DFT results

tetragonal Ta2Pt [I4/mmm], (110) surface plane, thickness t = 9.9 Å | vdW-DF-C09 | density of states within about 0.2 eV of the Fermi level 1.069 states/eV per atom